Simulation summary

Within r²SCAN, a Zn atom (bonded to 5 O; 3.37 Å from the defect) at an O vacancy (charge +2; the missing O was bonded to 2 In, 1 Ga and 1 Zn; nearest metals In at 2.3 Å, Zn at 2.5 Å, Ga at 2.8 Å, In at 2.8 Å and Ga at 3.0 Å) in amorphous In-Ga-Zn oxide (In:Ga:Zn = 1:1:2) (remark: not checked against measurements; a learned potential made the glass; without the cell's charged background, about 0.2 eV higher per unit of positive charge; with the core hole its sign may differ) is found to have an initial-state contribution to the Zn 1s binding energy shift from the average over Zn atoms in the defect-free film of -0.20 eV and an initial-state zinc 1s core-electron binding energy minus that of the same atom without the defect of -0.08 eV.